Calculated properties

PBEsol run on monoclinic magnesium niobium oxide MgNb2O6 in C2/m (remark: doubtful) finished: hole mass (harmonic mean over directions) = 2.563 m_e
HLE17 run on Al2SbAs in P-4m2, 1 + 1 superlattice finished: hole mass (harmonic mean over directions) = 0.239 m_e